First-principles data

Mn2Pd6Sn [P-1] by r²SCAN => total DOS at the Fermi energy calculated with SOC 0.36 per eV per atom
Pd6PtCu [P4/mmm] by r²SCAN => total DOS at the Fermi energy calculated with SOC 1.32 per eV per atom
Ag2PaF8 [Fmm2] by r²SCAN => total DOS at the Fermi energy calculated with SOC 0.07 per eV per atom
tetragonal Cr$_{4}$Rh$_{5}$Ir$_{4}$ [I4/m] by r²SCAN => total DOS at the Fermi energy calculated with SOC 0.85 per eV per atom, atomization energy per atom with SOC 5.22 eV/atom